Computed values

Li<sub>5</sub>NaS<sub>6</sub> (space group #38)
functional: PBE
remark: doubtful: it includes the strain energy of another functional's geometry
energy of mixing from NaS and LiS in the P-62m structure: 20.45 meV/atom